Computed values

Compound	Case	Theory	Remark	Result
reaction HI* → H* + I* on Ru(0001) precovered with 1.3 cod per nm²	1.59 nm² cell, cod: 1,5-cyclooctadiene	optB88-vdW//rev-vdW-DF2	the same calculation in rev-vdW-DF2 missed its lab check on clean surfaces' barriers; the clean surface's value is doubtful; the saddle is mainly another motion than the bond's breaking; the clean surface's cell may differ in width	energy of the transition state less that on the clean surface, both relative to the gas 0.26 eV
reaction Mo(PhMe)2(g) + 6 H2(g) → Mo(s) + 7 C2H4(g)	-	RPBE//rev-vdW-DF2	this method missed its lab check, putting depositions too far uphill	electronic reaction energy -0.23 eV; reaction free energy with each gas at 1 bar (200 °C) -0.75 eV; reaction free energy with each gas at 1 bar (300 °C) -1.01 eV; reaction free energy with each gas at 1 bar (400 °C) -1.25 eV
loss of one F atom from adsorbed SiF4 to the Pt(111) surface, leaving SiF3* and F*	-	harmonic transition-state theory on rev-vdW-DF2	this method missed its lab check on barriers	log10 of the forward rate constant in s⁻¹ (200 °C) -0.1; log10 of the forward rate constant in s⁻¹ (300 °C) 1.9; log10 of the forward rate constant in s⁻¹ (400 °C) 3.4; log10 of the backward rate constant in s⁻¹ (300 °C, per site at unit coverages) 10.7; log10 of the reaction probability per collision from the gas (300 °C) -11.3
pristine Al(111)	ordered monolayer of the thiol C18H38S (R-SH → RS* + ½ H2, R = octadecyl), 4.15 molecules/nm², 2 per cell	rev-vdW-DF2	this kind of calculation missed its lab check; such tilts were far too large	mean tilt of the tails from the surface normal 43.5 degrees
non-crystalline In-Zn oxide of metal composition In:Zn = 1:5	Zn atom (bonded to 4 O at 1.94 to 2.13 Å), quenched sample no. 5, free of defects	LAK on r2SCAN geometries	such values missed their lab check; a learned potential made the glass	quadrupole coupling C_Q of ⁶⁷Zn 27.1 MHz
Ga2O3 in the amorphous state	Ga atom (bonded to 5 O; 3.82 Å from the defect) at interstitial H (charge -1; as a hydroxyl; nearest metals Ga at 2.4 Å, Ga at 2.4 Å, Ga at 2.9 Å, Ga at 3.3 Å and Ga at 3.4 Å)	LAK on r2SCAN geometries	such values missed their lab check; a learned potential made the glass; metals trap two of the electrons; includes a lasting rearrangement of the glass	quadrupole coupling C_Q of ⁷¹Ga -24.7 MHz
Mn_4/β-Mo2N(001) (bare surface)	putative global minimum, unreacted with the surface	r2SCAN+rVV10	this method missed its lab check; rests on an intact structure that is metastable against reacting with the surface; the slab's magnetism may be an artefact; a cluster changed between flat and heaped in this method; its magnetic state differs between methods	energy to detach one atom as an isolated adatom 0.84 eV
reaction Rh(acac)(CO)2* → Rh(CO)2* + acac* on Rh(211) precovered with 1.7 acac per nm²	1.78 nm² cell, acac: acetylacetonate	optB88-vdW//rev-vdW-DF2	the same calculation in rev-vdW-DF2 missed its lab check on clean surfaces' barriers; any barrier to entering the layer is left out	energy of the transition state relative to the gas-phase reactant -2.64 eV